First-principles data

The band of the antisymmetric Hf-Cl stretch of Cl bonded to Hf (one mode per cell) at the reacting site before the step O-HfCl3* + iPrOH → O-HfCl2(OiPr)* + HCl (earlier: HfCl4 binds at O-H and loses Cl as HCl) on (101) surface of α-cristobalite SiO2 with 4.9 Q³ silanols/nm² (1.6 nm² supercell) was studied in PBEsol, where its ⟨d⟩ of the stretching bonds equals 2.369 angstrom.

The band of the symmetric Hf-F stretch of F bonded to two Hf (one mode per cell) on a-HfO2 (6.7 F/nm²) (1.2 nm² supercell) was studied in r2SCAN+rVV10 (remark: one small patch, and a learned potential made the glass), where its ⟨d⟩ of the stretching bonds equals 2.110 angstrom and its axial component of the bond's Cartesian interatomic force constant equals 7.1 eV/Å².

The band of the antisymmetric N-C stretch of CH3 bonded to N (mixed with the rock of CH3 bonded to N; one mode per cell) at the reacting site before the step NMe2* → NMe* + CH3* (earlier: NMe2 is adsorbed alone) on pristine Mo(110) slab (1.1 nm² supercell) was studied in r2SCAN+rVV10, where its ⟨d⟩ of the stretching bonds equals 1.470 angstrom, its axial component of the bond's Cartesian interatomic force constant equals 17.6 eV/Å² and its relative weight of the specified vibration in the band equals 61 %.